Computed values

When CdZnGe2P2As2 (space group #5) (+1.5% shear, axes [010] and [100]) is calculated with LDA, the calculated E_g is 0.3 eV.
When SnSiO4 (space group #91) is calculated with PBEsol+D3(BJ) (remark: doubtful: it includes the strain energy of another functional's geometry), the energy relative to the F-43m ordering is 17.82 meV per atom.
We ran r²SCAN on Al2CuNi (space group #44) (biaxial ε_∥ = +1%, (001) plane) and found that its distance from Al to its farthest first-shell neighbor is 2.773 Å and its strain perpendicular to the (001) plane is -0.886 %.
We ran HSE06+D3 on C4H10F4SiS2 (space group #14) (with the lattice vectors of C4H10F4GeS2) and found that its average nearest-neighbor distance ⟨d_NN⟩ is 1.287 Å and its mean distance between the silicon site and the 4 closest atoms is 1.646 Å.